Calculated properties

crystal	space group	case	functional	remark	result
PdK2F3Br	Amm2	-	DFT-PBEsol	-	cell parameter a 3.652 Å; b 9.885 Å; c-axis length 7.736 Å; volumetric mass density 3.824 g/cc; average nearest-neighbor distance ⟨dNN⟩ 2.238 Å
Cs3AuGe4	Pmmn	+2.4% biaxial strain in the (001) plane, other dimensions held	HSE06@PBE	-	calculated VBM–CBM gap 1.33 eV
InSeI	P3m1	constrained to the InSeBr lattice	TASK	-	calculated VBM–CBM gap 2.19 eV
Sn2TiTaSe8	C2/m	-	PET-OMat-S (machine-learned potential)	without LO-TO splitting	highest Γ-point phonon frequency 238 cm^-1
ZnLuCsF6	P312	-	DFT-PBEsol	-	volume 19.5 Å³/atom
Ga3Al3N3P2As	P1	-	DFT-PBEsol	-	volume 15.3 Å³/atom
TiVMn2S8	P1	-	r²SCAN+rVV10	-	largest atomic spin magnetic moment 3.136 Bohr magnetons; energy measured from that of the P-1 ordering with an unlike-pair fraction of 67% -7.476 meV/atom
YCoZn4	F-43m	-	rSCAN	-	volume 15.2 Å³/atom
cotunnite HfO2	-	(001) biaxial strain, ε = -1.5%	GLLB-SC	-	direction-averaged hole mass mh (harmonic mean) 1.044 m0
VBiAs2	R3m	-	PET-OMat-S (machine-learned potential)	doubtful: it includes the strain energy of another functional's geometry	formation energy -0.01 eV per atom
Al3Cu2Y	P6/mmm	-	DFT (r2SCAN)	-	formation energy -0.49 eV per atom
CoIr4Ru3	Amm2	ε_[100] = +3%, uniaxial	DFT (LDA)	-	calculated VBM–CBM gap 0.00 eV